GaBiO₄ in P3₁21 by PBE (remark: doubtful) => orientationally averaged electronic relative permittivity εr,∞ 5.054, static refractive index n(0) averaged over directions 2.248
GaNbS₄ in R-3m by MS2 => average DOS within approximately ±0.2 eV of the Fermi level 0.360 states/eV per atom